{"compound": "Ba4SbSe2", "space_group": "I41/amd", "method": "r2SCAN+rVV10", "Se 4p orbital occupancy per atom": 5.4, "normalized first moment of the occupied Se 4p projected density of states about EF [eV]": -3.62}
{"compound": "CoRh2Te2", "space_group": "Ibam", "method": "r2SCAN", "Fermi-level density of states [per eV per atom]": 0.60}
{"compound": "Zr2CBi2", "space_group": "R-3m", "method": "r2SCAN+rVV10", "electric field gradient Vzz at Zr [×10²¹ V/m²]": 2.63, "ηQ(Zr)": 0.00, "magnitude of the Zr quadrupole coupling constant [MHz]": 11.2, "highest nuclear quadrupole resonance frequency of zirconium [MHz]": 3.35, "electric field gradient Vzz at C [×10²¹ V/m²]": -0.02, "electric field gradient Vzz at Bi [×10²¹ V/m²]": -88.9}
{"compound": "CrMoO4", "space_group": "Cmmm", "method": "HSE06", "calculated lowest direct bandgap [eV]": 1.34}
{"compound": "NbRuRhGe", "space_group": "I-4m2", "method": "r2SCAN", "CIELAB lightness L*": 79, "a* value": 1, "b*": -3, "C* (CIELAB color)": 3}
{"compound": "CaMnRhP2", "space_group": "I-4m2", "method": "r2SCAN", "compression modulus [GPa]": 107}
{"compound": "Ti4CoN2", "space_group": "Cmcm", "method": "r2SCAN", "maximum sphere-projected spin moment [μ_B]": 0.73}
{"compound": "SrY6Te8", "space_group": "Fm-3m", "method": "r2SCAN+rVV10", "reflectivity (450 nm) [%]": 29, "reflectivity (550 nm) [%]": 18, "reflectivity (633 nm) [%]": 11, "reflectivity (650 nm) [%]": 10}
{"compound": "K3CdMn2F9", "space_group": "P-3m1", "method": "r2SCAN+U", "n-type DOS effective mass [m₀]": 0.55, "effective density of states for electrons at T = 300 K [per cm³]": 1e+19, "energy offset of the next same-spin conduction band [eV]": 2.42, "hole effective mass mh* [m₀]": 23, "mdh* [m₀]": 31, "valence-band effective DOS at 300 K [per cm³]": 4.2e+21}
{"compound": "Cs2Mg3MoF12", "space_group": "C2/m", "method": "r2SCAN+U", "shortest Mg–F distance [Å]": 1.93, "shortest Mo–F distance [Å]": 1.95, "shortest Cs–F distance [Å]": 3.06}
{"compound": "AgCuHfSe3", "space_group": "Cmcm", "method": "r2SCAN", "electric field gradient Vzz at Hf [×10²¹ V/m²]": 11.7, "ηQ(Hf)": 0.25, "magnitude of the Hf quadrupole coupling constant [MHz]": 950, "highest nuclear quadrupole resonance frequency of hafnium [MHz]": 202}
{"compound": "Y3Pd3Al8", "space_group": "C2/m", "method": "r2SCAN", "ε2^inter(3 eV)": 14, "ε2^inter(5 eV)": 7.7}
{"compound": "MnGaAlSe4", "space_group": "I-4", "method": "r2SCAN+rVV10", "average volume per atom [Å³/atom]": 24.7}
{"compound": "C15H15N5O4", "space_group": "P-1", "method": "r2SCAN+rVV10", "splitting of the top two valence bands [eV]": 0.00}
{"compound": "BaRu4Sn6", "space_group": "I-42m", "method": "r2SCAN", "absorption cross section per particle volume (C_abs/V) for a small sphere immersed in water, 400 to 700 nm [μm²/μm³]": 9.1, "absorption cross section per particle volume (C_abs/V) for a small sphere immersed in water, 700 to 1350 nm [μm²/μm³]": 4.0}
{"compound": "ZrPt9In2", "space_group": "P4/mmm", "method": "r2SCAN", "Zr 4d orbital occupancy per atom": 2.9, "normalized first moment of the occupied Zr 4d projected density of states about EF [eV]": -3.64, "Pt 5d orbital occupancy per atom": 9.0, "normalized first moment of the occupied Pt 5d projected density of states about EF [eV]": -3.27, "In 5s orbital occupancy per atom": 1.2, "normalized first moment of the occupied In 5s projected density of states about EF [eV]": -6.29}
{"compound": "BaMgRu2O8", "space_group": "P-3", "method": "r2SCAN", "mh (∥ ab) [m₀]": 22}
{"compound": "CaYON", "space_group": "P4/mmm", "method": "r2SCAN", "magnitude of the N quadrupole coupling constant [MHz]": 0.279, "highest nuclear quadrupole resonance frequency of nitrogen [MHz]": 0.210}
{"compound": "SrGa2P2", "space_group": "P2/m", "method": "r2SCAN", "mean atoms-in-molecules (AIM) charge on Sr [e]": 1.44, "mean atoms-in-molecules (AIM) charge on Ga [e]": 0.60, "mean atoms-in-molecules (AIM) charge on P [e]": -1.31}
{"compound": "CsGdSe4", "space_group": "P4/nbm", "method": "r2SCAN+rVV10", "average Bader volume of Cs [Å³]": 38.6, "average Bader volume of Gd [Å³]": 17.1, "average Bader volume of Se [Å³]": 30.0}
{"compound": "CsAc(TeO3)2", "space_group": "C2/c", "method": "r2SCAN", "formation energy [eV/atom]": -1.99}
{"compound": "Zn2NiSbO6", "space_group": "P21/m", "method": "r2SCAN+U", "mean atoms-in-molecules (AIM) charge on Zn [e]": 1.37, "mean atoms-in-molecules (AIM) charge on Ni [e]": 1.49, "mean atoms-in-molecules (AIM) charge on Sb [e]": 3.04, "mean atoms-in-molecules (AIM) charge on O [e]": -1.21}
{"compound": "Y3Ni3Ir", "space_group": "Cmcm", "method": "r2SCAN", "ε2^inter(3 eV)": 14, "ε2^inter(5 eV)": 6.8}
{"compound": "Ca2La8Cr5Ti5O30", "space_group": "P-1", "method": "r2SCAN+U", "electron effective mass m* [m₀]": 2.30}